DFT results

| crystal | case | theory | remark | ⁶⁷Zn NQCC (C_Q) [MHz] |
|---|---|---|---|---|
| amorphous InGaZnO4 (cooled at 3 K/ps) | Zn atom (bonded to 4 O and 1 H; to 4 O without the defect; 2.12 Å from the defect) at interstitial H (charge -1; as H on metal; nearest metals Zn at 1.8 Å, In at 2.0 Å, Zn at 2.1 Å, Ga at 3.1 Å and Ga at 3.4 Å) | LAK on r²SCAN geometries | such values missed their lab check; a learned potential made the glass; usually not the lowest form at this charge; includes a lasting rearrangement of the glass | 32.3 |